DFT results

non-crystalline SiOₓ of composition x = 1.5 (Si44O66 cell), reaction Si-O + HF → Si-F + H-O of one molecule with one Si-O bond, mean value for 3 representative bonds by r2SCAN on r2SCAN+rVV10 geometries (remark: barely checked against measurements; the glass is a bond-switching model; probably about 0.2 eV too low, to judge by coupled cluster on molecules) → reaction barrier measured from the free molecule and the empty glass 1.16 eV, ΔE‡ relative to the molecule's lowest minimum beside the bond 1.52 eV